Relaxed structures from a DFT study of H at the coincidence interface of W(001) with TiN(001)

They can include metastable forms and reference structures, such as a clean host or a free molecule. Learned potentials proposed many of the starting structures, and made any amorphous part.

A slab (HN36Ti36W70), relaxed in r2SCAN with the first 26 atoms held:
143
Lattice="6.3378 6.3378 0 -6.3378 6.3378 0 0 0 34.14" pbc="T T F"
N 4.22 8.4 12.74
Ti -2.116 4.141 12.835
Ti 2.026 4.206 12.84
N -2.119 6.201 12.781
Ti 0.068 2.067 12.921
N -0.037 4.132 12.942
Ti -4.272 6.193 12.874
Ti 0.036 6.19 12.873
Ti 2.041 8.398 12.907
Ti 0.068 10.536 12.866
Ti 4.22 6.175 13.001
N 2.133 6.314 12.973
N 6.306 6.317 12.971
N -4.193 8.297 13.003
N -0.04 8.288 12.989
Ti -2.117 8.389 13.007
N 2.137 10.468 12.963
N -2.12 10.441 13.229
W -0.519 0.673 15.1
W -3.765 3.986 15.102
W -0.496 3.985 15.098
W 2.596 7.008 15.104
W -3.68 7.329 15.145
W -0.574 7.338 15.132
W 2.849 3.907 15.223
W -0.785 10.265 15.238
N -0.006 2.019 6.5
N -2.118 4.13 6.495
N 2.115 4.129 6.529
N -4.228 6.247 6.506
N -0.008 6.249 6.504
N 4.22 6.244 6.501
N -2.118 8.357 6.508
N 2.109 8.357 6.502
N -0.012 10.467 6.53
Ti 4.22 8.357 6.645
Ti -0.005 4.13 6.667
Ti -2.118 6.245 6.653
Ti 2.112 6.245 6.678
Ti -4.227 8.356 6.68
Ti -0.008 8.356 6.681
Ti -2.117 10.47 6.691
Ti 2.108 10.469 6.669
Ti -0.009 12.583 6.679
N -2.118 6.246 8.645
N 4.22 8.356 8.639
Ti 0.002 2.018 8.665
Ti -2.118 4.134 8.656
N -0.006 4.13 8.655
Ti 2.105 4.136 8.712
Ti -4.238 6.241 8.677
Ti 0.003 6.241 8.674
N 2.113 6.247 8.68
Ti 4.22 6.242 8.66
N -4.227 8.359 8.685
Ti -2.118 8.358 8.668
N -0.009 8.36 8.685
Ti 2.101 8.357 8.668
N -2.117 10.47 8.699
Ti -0.002 10.474 8.714
N 2.108 10.468 8.659
N -0.01 12.584 8.683
Ti -0.018 4.121 10.747
N 0.007 2.024 10.804
N -2.119 4.133 10.767
N 2.114 4.133 10.808
N -4.233 6.245 10.794
N -0.003 6.246 10.791
N 4.22 6.23 10.835
Ti -2.118 6.289 10.802
Ti 2.136 6.277 10.796
Ti -4.197 8.348 10.82
Ti -0.041 8.347 10.816
Ti 4.224 8.325 10.817
N -2.118 8.374 10.848
N 2.097 8.361 10.803
Ti -2.116 10.46 10.845
N -0.012 10.47 10.82
Ti 2.116 10.46 10.756
Ti -0.034 12.614 10.8
W -2.131 2.386 16.596
W 1.019 2.395 16.636
W -5.287 5.553 16.624
W -2.129 5.565 16.601
W 1.024 5.553 16.621
W 1.055 8.736 16.639
W 4.202 5.591 16.712
W -2.131 8.705 16.778
W -3.705 3.976 18.244
W -0.559 3.976 18.247
W -0.543 0.817 18.255
W 2.606 3.981 18.278
W -3.726 7.128 18.271
W -0.536 7.129 18.26
W 2.618 7.155 18.262
W -0.533 10.318 18.285
W -2.131 2.396 19.814
W 1.03 2.391 19.83
W -5.298 5.56 19.831
W -2.133 5.555 19.821
W 1.035 5.561 19.833
W 4.207 5.569 19.847
W 1.045 8.727 19.835
W -2.132 8.725 19.864
W -0.547 0.808 21.411
W -3.716 3.975 21.407
W -0.549 3.977 21.419
W 2.62 3.977 21.418
W -3.722 7.142 21.433
W -0.546 7.143 21.412
W 2.625 7.147 21.429
W -0.547 10.312 21.429
W -2.13 2.397 22.997
W 1.035 2.395 22.996
W -5.303 5.555 22.996
W -2.132 5.563 23
W 1.036 5.564 23.003
W 4.207 5.554 23.005
W -2.132 8.726 23.013
W 1.036 8.723 23.004
W -3.719 3.97 24.545
W 2.619 3.98 24.547
W -0.547 0.807 24.562
W -0.545 4.005 24.582
W -3.723 7.143 24.616
W -0.552 7.143 24.555
W 2.63 7.145 24.616
W -0.547 10.283 24.585
W -2.11 2.44 26.171
W 1.02 2.433 26.162
W -5.318 5.516 26.16
W 4.224 5.514 26.176
W -2.141 5.567 26.192
W 1.031 5.57 26.2
W -2.142 8.72 26.196
W 1.032 8.716 26.201
W -3.71 3.962 27.539
W 2.623 3.989 27.54
W -0.58 7.141 27.546
W -0.51 0.804 27.603
W 2.872 7.157 27.593
W -3.981 7.137 27.654
H -5.416 7.139 28.888

A slab (HN36Ti36W70), relaxed in r2SCAN with the first 26 atoms held:
143
Lattice="6.3378 6.3378 0 -6.3378 6.3378 0 0 0 34.14" pbc="T T F"
N 4.22 8.4 12.74
Ti -2.116 4.141 12.835
Ti 2.026 4.206 12.84
N -2.119 6.201 12.781
Ti 0.068 2.067 12.921
N -0.037 4.132 12.942
Ti -4.272 6.193 12.874
Ti 0.036 6.19 12.873
Ti 2.041 8.398 12.907
Ti 0.068 10.536 12.866
Ti 4.22 6.175 13.001
N 2.133 6.314 12.973
N 6.306 6.317 12.971
N -4.193 8.297 13.003
N -0.04 8.288 12.989
Ti -2.117 8.389 13.007
N 2.137 10.468 12.963
N -2.12 10.441 13.229
W -0.519 0.673 15.1
W -3.765 3.986 15.102
W -0.496 3.985 15.098
W 2.596 7.008 15.104
W -3.68 7.329 15.145
W -0.574 7.338 15.132
W 2.849 3.907 15.223
W -0.785 10.265 15.238
N -0.006 2.02 6.5
N -2.118 4.131 6.495
N 2.115 4.129 6.529
N -4.228 6.248 6.506
N -0.008 6.249 6.504
N 4.22 6.244 6.501
N -2.118 8.357 6.508
N 2.108 8.357 6.502
N -0.013 10.467 6.529
Ti 4.22 8.357 6.645
Ti -0.005 4.13 6.668
Ti -2.119 6.245 6.653
Ti 2.112 6.245 6.678
Ti -4.227 8.356 6.68
Ti -0.009 8.357 6.681
Ti -2.117 10.47 6.69
Ti 2.108 10.469 6.669
Ti -0.009 12.583 6.679
N -2.118 6.246 8.645
N 4.22 8.356 8.639
Ti 0.002 2.018 8.665
Ti -2.119 4.134 8.657
N -0.006 4.13 8.655
Ti 2.105 4.137 8.713
Ti -4.238 6.241 8.677
Ti 0.003 6.241 8.675
N 2.113 6.247 8.68
Ti 4.22 6.242 8.659
N -4.227 8.359 8.685
Ti -2.118 8.359 8.668
N -0.009 8.36 8.685
Ti 2.1 8.357 8.668
N -2.117 10.47 8.699
Ti -0.002 10.474 8.714
N 2.107 10.468 8.659
N -0.01 12.584 8.683
Ti -0.018 4.121 10.746
N 0.007 2.024 10.805
N -2.119 4.133 10.767
N 2.114 4.133 10.808
N -4.233 6.245 10.793
N -0.003 6.246 10.791
N 4.22 6.23 10.835
Ti -2.118 6.289 10.802
Ti 2.136 6.277 10.796
Ti -4.197 8.348 10.82
Ti -0.041 8.347 10.816
Ti 4.224 8.325 10.816
N -2.118 8.374 10.847
N 2.097 8.361 10.803
Ti -2.116 10.46 10.845
N -0.012 10.47 10.819
Ti 2.116 10.46 10.756
Ti -0.034 12.614 10.8
W -2.13 2.386 16.595
W 1.02 2.396 16.637
W -5.286 5.553 16.625
W -2.128 5.565 16.601
W 1.025 5.551 16.619
W 1.056 8.735 16.639
W 4.204 5.591 16.712
W -2.13 8.706 16.779
W -3.704 3.977 18.246
W -0.557 3.976 18.247
W -0.542 0.816 18.26
W 2.609 3.981 18.281
W -3.723 7.127 18.265
W -0.536 7.13 18.265
W 2.618 7.156 18.26
W -0.532 10.318 18.282
W -2.131 2.396 19.812
W 1.032 2.39 19.83
W -5.295 5.56 19.831
W -2.131 5.554 19.823
W 1.037 5.561 19.828
W 4.209 5.569 19.847
W 1.046 8.729 19.833
W -2.129 8.727 19.866
W -0.546 0.81 21.421
W -3.713 3.974 21.407
W -0.545 3.977 21.42
W 2.623 3.976 21.43
W -3.714 7.143 21.418
W -0.545 7.143 21.419
W 2.624 7.146 21.422
W -0.545 10.317 21.417
W -2.122 2.395 22.992
W 1.041 2.4 22.993
W -5.297 5.564 22.997
W -2.119 5.556 23.005
W 1.038 5.555 22.993
W 4.199 5.558 23.002
W -2.14 8.734 23.017
W 1.038 8.728 22.998
W -0.54 0.813 24.583
W -3.706 3.976 24.553
W -0.517 3.981 24.616
W 2.604 3.971 24.623
W -0.556 7.128 24.573
W 2.619 7.142 24.59
W -3.701 7.159 24.57
W -0.556 10.315 24.556
W -2.11 2.432 26.145
W 1.056 2.327 26.159
W 4.2 5.536 26.158
W -5.265 5.566 26.162
W -2.133 5.568 26.217
W 1.024 5.615 26.151
W -2.13 8.729 26.216
W 1.006 8.732 26.158
W 5.636 6.998 27.605
W -3.686 7.124 27.567
W -0.572 7.124 27.579
W 2.795 7.318 27.63
W 2.481 10.142 27.603
W -0.409 10.475 27.588
H 1.138 6.188 28.057

A slab (N36Ti36W70), relaxed in r2SCAN with the first 26 atoms held:
142
Lattice="6.3378 6.3378 0 -6.3378 6.3378 0 0 0 34.14" pbc="T T F"
N 4.22 8.399 12.741
Ti -2.116 4.141 12.835
Ti 2.026 4.206 12.84
N -2.118 6.2 12.781
Ti 0.069 2.067 12.921
N -0.036 4.132 12.942
Ti -4.272 6.193 12.874
Ti 0.036 6.19 12.873
Ti 2.041 8.398 12.907
Ti 0.068 10.536 12.866
Ti 4.22 6.175 13.001
N 2.133 6.314 12.973
N 6.305 6.316 12.971
N -4.193 8.297 13.003
N -0.039 8.288 12.989
Ti -2.116 8.388 13.007
N 2.137 10.467 12.963
N -2.119 10.441 13.229
W -0.519 0.673 15.1
W -3.765 3.986 15.102
W -0.496 3.985 15.098
W 2.596 7.008 15.104
W -3.679 7.329 15.145
W -0.574 7.338 15.132
W 2.849 3.907 15.223
W -0.784 10.265 15.238
N -0.006 2.02 6.499
N -2.118 4.131 6.495
N 2.115 4.129 6.528
N -4.228 6.248 6.505
N -0.008 6.249 6.504
N 4.22 6.245 6.5
N -2.117 8.357 6.507
N 2.109 8.358 6.502
N -0.012 10.468 6.529
Ti 4.22 8.357 6.644
Ti -0.006 4.13 6.667
Ti -2.119 6.246 6.652
Ti 2.112 6.245 6.678
Ti -4.227 8.356 6.679
Ti -0.009 8.357 6.68
Ti -2.117 10.47 6.69
Ti 2.108 10.47 6.668
Ti -0.009 12.584 6.679
N -2.118 6.247 8.644
N 4.22 8.356 8.639
Ti 0.002 2.018 8.665
Ti -2.119 4.134 8.656
N -0.006 4.13 8.655
Ti 2.105 4.137 8.713
Ti -4.238 6.242 8.677
Ti 0.003 6.242 8.674
N 2.113 6.248 8.68
Ti 4.22 6.243 8.659
N -4.227 8.36 8.685
Ti -2.118 8.359 8.667
N -0.009 8.36 8.684
Ti 2.1 8.358 8.668
N -2.117 10.471 8.699
Ti -0.002 10.474 8.713
N 2.108 10.469 8.659
N -0.01 12.585 8.683
Ti -0.018 4.122 10.746
N 0.006 2.024 10.804
N -2.119 4.133 10.767
N 2.114 4.133 10.808
N -4.233 6.246 10.794
N -0.003 6.246 10.791
N 4.22 6.23 10.835
Ti -2.118 6.289 10.802
Ti 2.136 6.277 10.795
Ti -4.198 8.348 10.82
Ti -0.041 8.347 10.816
Ti 4.224 8.325 10.817
N -2.118 8.374 10.847
N 2.097 8.361 10.803
Ti -2.116 10.46 10.844
N -0.012 10.47 10.819
Ti 2.116 10.46 10.756
Ti -0.034 12.614 10.8
W -2.131 2.385 16.595
W 1.019 2.395 16.637
W -5.287 5.553 16.624
W -2.129 5.564 16.601
W 1.024 5.55 16.62
W 1.056 8.734 16.639
W 4.203 5.59 16.712
W -2.131 8.705 16.779
W -3.706 3.975 18.246
W -0.559 3.974 18.247
W -0.544 0.814 18.261
W 2.606 3.979 18.281
W -3.725 7.126 18.266
W -0.538 7.128 18.265
W 2.616 7.154 18.26
W -0.534 10.316 18.282
W -2.134 2.393 19.813
W 1.029 2.387 19.83
W -5.298 5.556 19.831
W -2.133 5.552 19.822
W 1.034 5.558 19.829
W 4.207 5.566 19.847
W 1.043 8.727 19.832
W -2.132 8.724 19.866
W -0.549 0.805 21.421
W -3.715 3.971 21.407
W -0.548 3.972 21.421
W 2.619 3.972 21.43
W -3.718 7.139 21.418
W -0.547 7.14 21.418
W 2.622 7.143 21.421
W -0.548 10.312 21.416
W -2.122 2.392 22.994
W 1.036 2.395 22.992
W 1.035 5.549 22.991
W -5.301 5.558 22.994
W -2.121 5.551 23.004
W 4.194 5.552 23.003
W -2.145 8.73 23.016
W 1.036 8.723 22.993
W -0.545 0.807 24.582
W -3.703 3.971 24.554
W -0.521 3.976 24.624
W 2.593 3.966 24.626
W -0.558 7.127 24.568
W 2.618 7.137 24.583
W -3.708 7.151 24.569
W -0.564 10.308 24.555
W -5.277 5.555 26.15
W 1.02 5.626 26.149
W 1.012 8.725 26.149
W 1.049 2.313 26.15
W -2.116 2.413 26.158
W 4.188 5.529 26.162
W -2.134 5.568 26.211
W -2.133 8.711 26.215
W 5.651 6.955 27.602
W -3.707 7.075 27.569
W -0.559 7.202 27.567
W 2.757 7.328 27.602
W 2.466 10.176 27.596
W -0.391 10.441 27.598

A slab (HN36Ti36W70), relaxed in r2SCAN with the first 26 atoms held:
143
Lattice="6.3378 6.3378 0 -6.3378 6.3378 0 0 0 34.14" pbc="T T F"
N 4.22 8.4 12.74
Ti -2.116 4.141 12.835
Ti 2.026 4.206 12.84
N -2.119 6.201 12.781
Ti 0.068 2.067 12.921
N -0.037 4.132 12.942
Ti -4.272 6.193 12.874
Ti 0.036 6.19 12.873
Ti 2.041 8.398 12.907
Ti 0.068 10.536 12.866
Ti 4.22 6.175 13.001
N 2.133 6.314 12.973
N 6.306 6.317 12.971
N -4.193 8.297 13.003
N -0.04 8.288 12.989
Ti -2.117 8.389 13.007
N 2.137 10.468 12.963
N -2.12 10.441 13.229
W -0.519 0.673 15.1
W -3.765 3.986 15.102
W -0.496 3.985 15.098
W 2.596 7.008 15.104
W -3.68 7.329 15.145
W -0.574 7.338 15.132
W 2.849 3.907 15.223
W -0.785 10.265 15.238
N -0.006 2.019 6.5
N -2.118 4.13 6.495
N 2.115 4.128 6.529
N -4.228 6.247 6.506
N -0.009 6.248 6.504
N 4.22 6.244 6.501
N -2.118 8.357 6.508
N 2.109 8.357 6.502
N -0.013 10.467 6.53
Ti 4.22 8.357 6.645
Ti -0.005 4.13 6.667
Ti -2.118 6.246 6.652
Ti 2.112 6.245 6.678
Ti -4.228 8.355 6.68
Ti -0.008 8.356 6.681
Ti -2.118 10.468 6.691
Ti 2.109 10.469 6.669
Ti -0.01 12.581 6.679
N -2.118 6.246 8.645
N 4.22 8.356 8.639
Ti 0.002 2.017 8.665
Ti -2.119 4.135 8.657
N -0.006 4.129 8.655
Ti 2.105 4.136 8.713
Ti -4.238 6.241 8.677
Ti 0.003 6.241 8.674
N 2.113 6.247 8.68
Ti 4.22 6.242 8.66
N -4.227 8.359 8.685
Ti -2.119 8.358 8.667
N -0.009 8.359 8.684
Ti 2.101 8.357 8.668
N -2.118 10.47 8.699
Ti -0.002 10.474 8.714
N 2.107 10.468 8.659
N -0.01 12.584 8.683
Ti -0.018 4.121 10.746
N 0.006 2.024 10.804
N -2.119 4.133 10.767
N 2.114 4.132 10.808
N -4.233 6.245 10.794
N -0.003 6.246 10.791
N 4.22 6.23 10.835
Ti -2.118 6.289 10.802
Ti 2.136 6.277 10.796
Ti -4.198 8.348 10.82
Ti -0.041 8.347 10.816
Ti 4.224 8.325 10.817
N -2.118 8.373 10.848
N 2.097 8.361 10.803
Ti -2.116 10.46 10.843
N -0.012 10.47 10.82
Ti 2.116 10.46 10.755
Ti -0.034 12.614 10.8
W -2.13 2.387 16.594
W 1.019 2.396 16.637
W -5.286 5.555 16.622
W -2.128 5.566 16.601
W 1.024 5.553 16.621
W 1.055 8.736 16.641
W 4.203 5.592 16.713
W -2.131 8.706 16.779
W -3.705 3.977 18.245
W -0.557 3.977 18.25
W -0.544 0.817 18.256
W 2.607 3.983 18.276
W -3.725 7.13 18.27
W -0.536 7.13 18.26
W 2.616 7.157 18.26
W -0.533 10.319 18.287
W -2.132 2.397 19.812
W 1.03 2.392 19.832
W -5.298 5.561 19.829
W -2.132 5.555 19.822
W 1.037 5.564 19.834
W 4.208 5.571 19.847
W 1.045 8.731 19.834
W -2.129 8.73 19.866
W -0.547 0.81 21.41
W -3.716 3.977 21.407
W -0.547 3.979 21.43
W 2.621 3.977 21.416
W -3.716 7.146 21.434
W -0.544 7.146 21.411
W 2.623 7.149 21.421
W -0.546 10.316 21.429
W -2.126 2.397 22.983
W 1.04 2.395 22.999
W -5.296 5.567 22.987
W -2.131 5.563 22.998
W 1.031 5.556 23.006
W 4.202 5.558 23.001
W -2.138 8.724 23.017
W 1.037 8.729 23.005
W -0.542 0.816 24.563
W -3.701 3.992 24.557
W -0.532 3.991 24.627
W 2.603 3.958 24.554
W -0.567 7.124 24.551
W 2.619 7.147 24.584
W -3.703 7.161 24.629
W -0.548 10.313 24.584
W -2.121 2.418 26.127
W -5.276 5.573 26.128
W 1.052 2.408 26.194
W 4.19 5.546 26.152
W -2.113 5.579 26.18
W 1.043 5.565 26.205
W -2.129 8.735 26.21
W 1 8.693 26.18
W 2.603 3.959 27.581
W 5.643 6.999 27.597
W -0.541 7.149 27.558
W 2.851 7.318 27.617
W 2.483 10.174 27.581
W -0.377 10.545 27.616
H 1.276 2.63 28.049
